DFT results

crystal; symmetry; case; method; remark; ²⁹Si Fermi contact term [MHz]; ²⁹Si anisotropic hyperfine parameter b (with A∥ = a + 2b) [MHz]
c-silicon; -; interstitial W atom, charge +1, spin 1/2, about C3v symmetry, nucleus: Si with 4 Si at 2.36 to 2.47 Å and 1 W at 2.73 Å, 2.73 Å from the atom with the most spin, mean of 3 alike; r²SCAN on HSE06 geometries; "sensitive to the k-mesh; the isotropic part lacks core polarization"; -14.6; -9.01
zinc-blende SiGe; F-43m; interstitial B, an ordered alloy, charge 0, spin 1/2, about Cs symmetry, nucleus: Si with 4 Ge at 2.37 to 2.40 Å, 5.5 Å from the atom with the most spin, mean of 2 alike; hybrid DFT (HSE06); "this charge is never the stable one; the isotropic part lacks core polarization"; -20.8; -1.40
β-Si3N4; P63/m; As on N's site, charge -1, spin 1/2, on the N site with 3 Si at a mean 1.74 Å, about C1 symmetry, nucleus: Si with 4 N at 1.71 to 1.74 Å, 3.2 Å from the atom with the most spin; r²SCAN on HSE06 geometries; "this charge is never the stable one; the isotropic part lacks core polarization"; -125; -6.99
α-quartz silica; -; C replacing Si next to a native O interstitial, charge +1, spin 1/2, about C1 symmetry, nucleus: Si with 4 O at 1.59 to 1.71 Å, 2.44 Å from the atom with the most spin; DD-PBE0 on HSE06 geometries; the isotropic part lacks core polarization; 8.84; -0.62
4H-silicon carbide; -; F replacing C next to a C vacancy defect, 4H polytype, charge +2, spin 1/2, on the quasi-cubic site of C and the quasi-cubic site of C, about C1 symmetry, nucleus: Si with 3 C at 1.87 to 1.90 Å and 1 Si at 2.65 Å, with the most spin; hybrid DFT (HSE06); the isotropic part lacks core polarization; -248; -34.2
disilicon dinitride oxide; Cmc21, No. 36; Zn replacing Si, charge +1, spin 3/2, about C1 symmetry, nucleus: Si with 1 O at 1.61 Å and 3 N at 1.70 to 1.75 Å, 3.36 Å from the atom with the most spin, mean of 3 alike; DD-PBE0 on HSE06 geometries; "not fully relaxed; the isotropic part lacks core polarization"; 9.75; 0.12
monoclinic hafnium oxide; -; Si replacing Hf, charge -1, spin 1/2, about C1 symmetry, nucleus: Si with 3 O at 1.67 to 1.70 Å, part of the defect and with the most spin; PBEsol on HSE06 geometries; the isotropic part lacks core polarization; -1623; -53.7
hafnon (hafnium silicate); -; interstitial H atom next to an interstitial H atom, charge -1, spin 1/2, about C2 symmetry, nucleus: Si with 4 O at 1.63 to 1.64 Å, 2.22 Å from the atom with the most spin, mean of 2 alike; r²SCAN on HSE06 geometries; "this charge is never the stable one; the isotropic part lacks core polarization"; 7.26; -0.89